MnAu (P4/mmm): calculated and measured properties

Lattice constant c: calculated: r²SCAN 3.211 Å | expt.: 3.126 Å (tetragonal); 3.14 Å (B2, tetragonally deformed); 3.15 Å (tetragonally distorted CsCl type, phase stable below 600 C)
Lattice constant a: calculated: r²SCAN 3.202 Å | expt.: 3.27 Å (tetragonally distorted CsCl type); 3.287 Å (tetragonal)